Computed values

Calculations on (CH3)2NNH2 adsorbed on Mo(110) precovered with 5.3 I per nm² (1.12 nm² cell) with optB88-vdW//rev-vdW-DF2 (remark: the same calculation in rev-vdW-DF2 missed its lab check on clean surfaces) yield an E_ads (negative if bound) of -1.01 eV and a change in adsorption energy relative to the clean surface (positive = weaker binding) of 0.79 eV.

With r2SCAN+rVV10//rev-vdW-DF2, we obtain for HCOOH adsorbed on Ru(10-15) precovered with 1.8 PhEt per nm² (1.69 nm² cell, PhEt: ethylbenzene) (remark: the same calculation in rev-vdW-DF2 missed its lab check on clean surfaces; an adsorbed state may be short-lived) an E_ads (negative if bound) of -1.48 eV.

Calculations on WF₆ on Si-terminated tetragonal WSi₂(112) with 4.8 preadsorbed I atoms per nm² (surface cell area 1.24 nm²) with r2SCAN+rVV10//rev-vdW-DF2 (remark: the same calculation in rev-vdW-DF2 missed its lab check on clean surfaces) yield an E_ads (negative if bound) of -0.28 eV.

With r2SCAN+rVV10//rev-vdW-DF2, we obtain for Cu(hfac)(vtms) adsorbed on Al/Cu-terminated θ-CuAl2(101) (hfac: hexafluoroacetylacetonate, vtms: vinyltrimethylsilane, SiC5H12) (remark: the same calculation in rev-vdW-DF2 missed its lab check; some starts fell apart, so it may be short-lived) an E_ads (negative if bound) of -2.47 eV and an energy of formation with respect to Cu(s), CH₄(g), SiH₄(g), H₂O(g), HF(g) and H₂(g) of 11.56 eV.

Calculations on Ir(acac)(CO)₂ coadsorbed with preadsorbed Si (2.2 per nm²) on Ir(211) (1.82 nm² cell, acac: acetylacetonate) with RPBE//rev-vdW-DF2 (remark: the same calculation in rev-vdW-DF2 missed its lab check on clean surfaces) yield an E_ads (negative if bound) of -0.93 eV.

Calculations on H₂ on Rh(211) with 2.2 hfac nm⁻² preadsorbed (1.78 nm² cell, hfac: hexafluoroacetylacetonate) with RPBE//rev-vdW-DF2 (remark: the same calculation in rev-vdW-DF2 missed its lab check on clean surfaces; it may split as it lands; the search may have missed a lower arrangement of the layer) yield an E_ads (negative if bound) of 0.12 eV.

Calculations on NH2 adsorbed on fluorinated α-Al2O3(0001), with 5.1 terminal F and 5.1 bridging F per nm² (coverage 0.73 per nm², intact) with ωB97M-V//r2SCAN+rVV10 (remark: not checked against measurements) yield an adsorption energy E_ads (negative = exothermic) of -1.41 eV.

Calculations on TaF5 adsorbed on bare monoclinic HfO2(-111) (coverage 0.76 per nm², intact) with ωB97M-V//r2SCAN+rVV10 (remark: not checked against measurements; counts from the monomer, though the vapour can be largely dimers; at best metastable, as a reacted form is lower in r2SCAN+rVV10) yield an adsorption energy E_ads (negative = exothermic) of -3.67 eV.

With rev-vdW-DF2, we obtain for Co(Me-amd)2 adsorbed on Si-terminated CoSi2(111) precovered with 5.4 CH3 per nm² (1.49 nm² cell, Me-amd: N,N'-dimethylacetamidinate) (remark: this method missed its lab check on clean surfaces; the surface itself rearranges; an adsorbed state may be short-lived) an E_ads (negative if bound) of -2.83 eV and a change in adsorption energy relative to the clean surface (positive = weaker binding) of 1.27 eV.

With optB88-vdW//rev-vdW-DF2, we obtain for I atom on the mixed Co/Si-terminated CoSi(100) surface carrying 20.5 extra Co per nm² (surface cell area 1.17 nm²) (remark: the same calculation in rev-vdW-DF2 missed its lab check on clean surfaces) an E_ads (negative if bound) of -3.24 eV and a change in adsorption energy relative to the clean surface (positive = weaker binding) of -0.56 eV.

With r2SCAN+rVV10//rev-vdW-DF2, we obtain for Ni(EtCp)2 adsorbed on Al/Ni-terminated NiAl(110) precovered with 7.3 CH3 per nm² (surface cell area 1.64 nm²) (remark: the same calculation in rev-vdW-DF2 missed its lab check on clean surfaces) an E_ads (negative if bound) of -0.85 eV and a change in adsorption energy relative to the clean surface (positive = weaker binding) of 0.18 eV.

With RPBE-D3//r2SCAN+rVV10, we obtain for H₂ on GaN(0001) with 75% of top Ga sites capped by OH and 25% by H₂O (intact molecule, surface coverage 0.95 nm^-2) (remark: not checked against measurements; the slab has an unscreened polarization field; the surface is metastable, as it has a lower form) an adsorption energy E_ads (negative = exothermic) of -0.09 eV.